Computed values

Compound & Case & Method & Remark & Result \\
\hline
Ta-doped Σ5 (001) twist grain boundary in fcc Cu & solute coverage of one atom per 0.64 nm² & DFT (PBEsol) & only its sign in r2SCAN was checked against measurements & Rice-Wang change in cleavage work per impurity atom (negative when embrittling), impurity at its minimum-energy site on either cleaved surface 0.33 eV \\
Ru at the coincidence interface of Rh(111) with N-terminated TiN(111) & one solute atom per 1.00 nm², matched at 16:13 surface cells, rotated by 13.9°, TiN strained by -0.4% and -0.4% & DFT (PBEsol) & the same calculation in r2SCAN missed its lab check; an idealized interface, with no sites tried inside the TiN & free-surface minus interface segregation energy per solute atom (Rice-Wang, negative = embrittling), with the solute on the TiN fracture surface 0.53 eV \\